First-principles data

When a surface Ru atom (bonded to 9 Ru, and to F of the adsorbate; 1.2 Å below the adsorbate-free surface's top heavy atom) beside reacted CF2 (split into CF (on Ru) and F (on Ru)) on Ru(0001), with a quarter layer of O in hcp hollows (2×2) (coverage 0.99 per nm²) is calculated with r2SCAN ΔSCF on r2SCAN+rVV10 geometries (remark: its lab check passed, but had no case like this; other products may be lower), the Ru 3d5/2 core-electron binding energy (CEBE) from E_F on a scale anchored to one measured line is 279.76 eV, the Ru 3d5/2 BE shift from the substrate signal is -0.23 eV, the Ru 3d5/2 initial-state shift vs. the substrate line is -0.16 eV and the core-hole screening contribution to the Ru 3d5/2 BE shift relative to the substrate signal is -0.07 eV.